DFT results

[r2SCAN] Si substituting for Al at the Σ3 (112)[1-10] symmetric tilt grain boundary in NiAl with the CsCl structure, solute at the Al site with the most free volume, 1 atom per 0.80 nm² (remark: not checked against measurements): E_seg relative to a substitutional site in bulk NiAl (negative if bound) = 0.03 eV